Simulation summary

Task: estimate the HSE06 result for MgVO3 in Cmcm.
Answer: cutoff MFP giving half of the total lattice thermal conductivity at 600 K by the BTE with the HSE06 hybrid functional 27.6 nm and 4-phonon scattering normalised by total scattering for heat-transporting modes at 600 K (phonon Boltzmann equation, HSE06 hybrid DFT) 30.2 %